Simulation summary

At the DFT-r2SCAN level, an additional cobalt atom in an amorphous Si-rich SiN:H matrix with 13 atomic percent hydrogen (charge state -1, averaged over the lowest-energy site in each cell) (remark: this method missed its lab check; the glass is a bond-switching model) shows a distance from Co to its nearest atom of 1.68 Å.